Computed values

At the RPBE ΔSCF on r²SCAN+rVV10 geometries level, an N atom (bonded to 2 C and Si; one of 3 alike) of intact adsorbed SiH(NMe2)3 on uncovered (0001) face of cobalt (1.19 nm⁻² coverage) (remark: its lab check passed, but had no case like this; at best metastable, as a reacted form is lower; the hole is probably overscreened in this small cell) shows a binding energy of the N 1s photoemission line (zero at the Fermi level, calibrated using one measured line) of 398.92 eV.

According to PBEsol ΔSCF on r²SCAN+rVV10 geometries, an N atom (in C2H7NSi; bonded to 2 C and Si, and to Ir of the surface) of reacted SiH3(NMe2) (split into C2H7NSi (on Ir and O), H (on Ir) and OH (with O from the slab, with no bond to the surface)) on Ir(111) with a quarter monolayer of O adsorbed at fcc hollows in a (2×2) pattern (0.98 nm⁻² coverage) (remark: its lab check passed, but had no case like this; other products may be lower) has a binding energy of the N 1s photoemission line (zero at the Fermi level, calibrated using one measured line) of 398.81 eV.

At the PBEsol ΔSCF on r²SCAN+rVV10 geometries level, an N atom (in C4H12GaN2; bonded to 2 C and Ga, and to Hf of the surface; one of 2 alike) of the adsorbed product of the step O-H* + Ga(NMe2)3 → O-Ga(NMe2)2* + HNMe2 on (-111)-oriented monoclinic HfO<sub>2</sub> after surface hydroxylation (2.3 × 10¹⁴ terminal and 2.3 × 10¹⁴ bridging OH groups/cm²) (0.76 nm⁻² coverage) (remark: its lab check passed, but had no case like this; the product may have lower forms) shows a N 1s binding energy (referenced to the vacuum level of the adsorbate-free surface, calibrated to one measured line) of 403.72 eV.

At the PBEsol ΔSCF on r²SCAN+rVV10 geometries level, an N atom (bonded to 3 H, and to Zn of the surface; donating 2 H bonds to O) of intact adsorbed NH3 on hydroxylated (0001) slab of wurtzite ZnO (bridging OH: 5.6 nm⁻²) (0.92 nm⁻² coverage) (remark: the slab has an unscreened polarization field; the slab's own field lowers the top's lines by roughly 0.2 eV against the substrate's; a bond of the surface opens) shows a N 1s binding energy (referenced to the vacuum level of the adsorbate-free surface, calibrated to one measured line) of 402.67 eV.

According to HSE06 ΔSCF on r²SCAN+rVV10 geometries, a surface N atom (bonded to 3 Ga, and to Al of the adsorbate; level with the adsorbate-free surface's top heavy atom; one of 2 alike) beside reacted AlCl3 (split into AlCl2 (on Ga and N) and Cl (on Ga)) on pristine GaN(10-10) (1.01 nm⁻² coverage) (remark: its lab check passed, but had no case like this; other products may be lower) has a N 1s binding energy (referenced to the vacuum level of the adsorbate-free surface, calibrated to one measured line) of 401.73 eV and a N 1s BE shift from the substrate signal of -0.06 eV.

At the PBEsol ΔSCF on r²SCAN+rVV10 geometries level, an N atom (in a molecule with no bond to the surface; bonded to C and W; one of 2 alike) of intact adsorbed W(NtBu)2(NMe2)2 on (101)-oriented α-cristobalite SiO<sub>2</sub> with surface concentrations of 2.4 × 10¹⁴ OSi(CH3)3/cm² and 2.4 × 10¹⁴ OH/cm² (0.61 nm⁻² coverage) (remark: its lab check passed, but had no case like this; one of several forms of this termination) shows a N 1s binding energy (referenced to the vacuum level of the adsorbate-free surface, calibrated to one measured line) of 401.48 eV.

At the r²SCAN ΔSCF on r²SCAN+rVV10 geometries level, an N atom (in C12H29N3Ta; bonded to 2 C and Ta, and to Zr of the surface) of the adsorbed product of the step O-H* + Ta(NtBu)(NEt2)3 → O-Ta(NtBu)(NEt2)2* + HNEt2 on (001)-oriented monoclinic ZrO<sub>2</sub> after surface hydroxylation (7.5 × 10¹⁴ OH/cm² in bridging sites) (0.93 nm⁻² coverage) (remark: its lab check passed, but had no case like this; the product may have lower forms) shows a N 1s binding energy (referenced to the vacuum level of the adsorbate-free surface, calibrated to one measured line) of 402.51 eV.

At the PBEsol ΔSCF on r²SCAN+rVV10 geometries level, an N atom (in a molecule with no bond to the surface; bonded to H, N and C; donating an H bond to O) of intact adsorbed benzotriazole on hydroxylated α-Al2O3(0001), with 15.3 bridging OH per nm² (coverage 0.73 per nm²) (remark: its lab check passed, but had no case like this) shows a N 1s binding energy (referenced to the vacuum level of the adsorbate-free surface, calibrated to one measured line) of 405.18 eV.

At the r²SCAN ΔSCF on r²SCAN+rVV10 geometries level, an N atom (bonded to 2 C and Zr, and to Ru of the surface; one of 3 alike) of intact adsorbed Zr(NEtMe)4 on bare Ru(0001) (coverage 0.63 per nm²) (remark: its lab check passed, but had no case like this) shows a binding energy of the N 1s photoemission line (zero at the Fermi level, calibrated using one measured line) of 398.53 eV.

According to PBEsol ΔSCF on r²SCAN geometries, an N atom (bonded to 5 Ti at 2.05 to 2.10 Å; 2.2 Å from the defect's centre; 4.2 Å into the electrode from the electrode's outer plane) at a Ti vacancy (4.2 Å into the electrode from the electrode's outer plane) in a stack of monoclinic HfO2(010) between TiN(001) electrodes with 3.7 more O per nm² (remark: atoms' shifts narrowly missed their lab check; one small model of the interface) has a N 1s CEBE (zero at E<sub>F</sub>, scale calibrated to one measured line) of 396.80 eV, a shift in the nitrogen 1s binding energy from its average in the interior of the electrode in the structure without the defect of -0.58 eV, a N 1s core-level shift in the initial-state approximation, relative to the average for atoms inside the electrode in the absence of the defect of -0.53 eV and a screening contribution to the N 1s binding-energy shift, referenced to the average inside the electrode of the defect-free stack of -0.05 eV.

According to r²SCAN ΔSCF on r²SCAN+rVV10 geometries, an N atom (in C6H19N3OTa; bonded to 2 C and Ta, and to Ga of the surface) of the adsorbed product of the step O-Ta(NMe2)4* + H2O → O-Ta(NMe2)3(OH)* + HNMe2 (earlier: Ta(NMe2)5 binds at O-H and loses NMe2 as HNMe2) on am-InGaZnO<sub>4</sub> with a surface OH concentration of 6.9 per nm² (0.86 nm⁻² coverage) (remark: its lab check passed, but had no case like this; one small patch, and a learned potential made the glass; the surface is metastable, as it has a lower form; the product may have lower forms) has a N 1s binding energy (referenced to the vacuum level of the adsorbate-free surface, calibrated to one measured line) of 403.19 eV.

At the PBEsol ΔSCF on r²SCAN+rVV10 geometries level, a surface N atom (bonded to 2 Al, and to C of the adsorbate; 0.1 Å above the adsorbate-free surface's top heavy atom) beside intact adsorbed Mo(CO)6 on bare AlN(10-10) (coverage 1.08 per nm²) (remark: its lab check passed, but had no case like this; a bond of the surface opens) shows a N 1s binding energy (referenced to the vacuum level of the adsorbate-free surface, calibrated to one measured line) of 401.74 eV and a N 1s BE shift from the substrate signal of 0.39 eV.

According to PBEsol ΔSCF on r²SCAN+rVV10 geometries, a surface N atom (bonded to H and Si, and to Si of the adsorbate; donating an H bond to N; level with the adsorbate-free surface's top heavy atom) beside the adsorbed product of the step N-SiH(NMe2)2* + N2H4 → N-SiH(NMe2)(NHNH2)* + HNMe2 (earlier: SiH(NMe2)3 binds at N-H and loses NMe2 as HNMe2) on β-Si<sub>3</sub>N<sub>4</sub>(0001) (6.0 NH<sub>2</sub>/nm², 6.0 NH/nm²) (0.67 nm⁻² coverage) (remark: its lab check passed, but had no case like this; the product may have lower forms) has a N 1s binding energy (referenced to the vacuum level of the adsorbate-free surface, calibrated to one measured line) of 401.41 eV and a N 1s BE shift from the substrate signal of 0.86 eV.

At the r²SCAN ΔSCF on r²SCAN+rVV10 geometries level, a surface N atom (bonded to H and 3 Ti, and to Al of the adsorbate; donating an H bond to N; 0.2 Å above the adsorbate-free surface's top heavy atom) beside intact adsorbed AlMe2(OiPr) on TiN(111) with a complete NH monolayer at the would-be N positions (1.08 nm⁻² coverage) (remark: its lab check passed, but had no case like this; an idealized termination) shows a binding energy of the N 1s photoemission line (zero at the Fermi level, calibrated using one measured line) of 397.03 eV, a N 1s BE shift from the substrate signal of -0.19 eV, an initial-state contribution to the N 1s core-level shift relative to the substrate peak of -0.83 eV and a N 1s XPS shift due to final-state effects, measured from the substrate's own peak of 0.64 eV.

According to PBEsol ΔSCF on r²SCAN+rVV10 geometries, an N atom (bonded to 2 C and Zr) of intact adsorbed ZrCp(NMe2)3 on bare NiSi(010), in the setting Pnma, whose b is the shortest axis (coverage 0.44 per nm²) (remark: its lab check passed, but had no case like this; the thin slab distorts; the surface is metastable, as it has a lower form; partly dissociated, with a bond stretched by over 18%) has a binding energy of the N 1s photoemission line (zero at the Fermi level, calibrated using one measured line) of 398.20 eV.

At the HSE06 ΔSCF level, an added N atom (bonded to 1 O at 1.46 Å, 1 In at 2.08 Å and 2 Hf at 2.16 to 2.52 Å; 0.4 Å into the amorphous In2O3 from the interface) at an O vacancy with 2 N in place of 2 O beside it (charge +2; 0.6 Å into the amorphous In2O3 from the interface) in a stack of HfO<sub>2</sub> on In<sub>2</sub>O<sub>3</sub> (both amorphous) (remark: atoms' shifts narrowly missed their lab check; one small model of the interface; includes a wider rearrangement of the stack) shows a N 1s peak position (binding energy, amorphous In<sub>2</sub>O<sub>3</sub> VBM at zero, calibrated to one experimental peak) of 395.76 eV.

According to PBEsol ΔSCF on r²SCAN+rVV10 geometries, an N atom (bonded to 2 C and Si) of intact adsorbed SiMe(NMe2)3 on uncovered (111) face of copper (1.14 nm⁻² coverage) (remark: its lab check passed, but had no case like this; the hole is probably overscreened in this small cell; a charge-transfer final state, so the main line may lie higher) has a binding energy of the N 1s photoemission line (zero at the Fermi level, calibrated using one measured line) of 399.91 eV.

At the r²SCAN ΔSCF on r²SCAN+rVV10 geometries level, an N atom (in H6NSi3; bonded to 3 Si, and to Pd of the surface) of reacted trisilylamine (split into H6NSi3 (on Pd) and 3 × H (on Pd)) on uncovered (111) face of palladium (0.95 nm⁻² coverage) (remark: its lab check passed, but had no case like this; other products may be lower) shows a binding energy of the N 1s photoemission line (zero at the Fermi level, calibrated using one measured line) of 397.01 eV.